| Formula | Space group | System | Theory | DOS within ~0.4 eV of E_F [states/eV per atom] |
|---|---|---|---|---|
| Al1 Ga1 Sn4 Y4 | No. 47 | 1 + 1 superlattice | r2SCAN+D3(BJ) | 0.441 |
| Fe1 Hf3 Se2 Zr3 | No. 157 | 2 + 2 superlattice | rVV10 | 0.743 |
| Co1 Hf2 Ni1 | No. 38 | - | DFT-LDA | 0.755 |
| Cu1 Rh2 W1 | No. 139 | - | LDA (VWN) | 0.508 |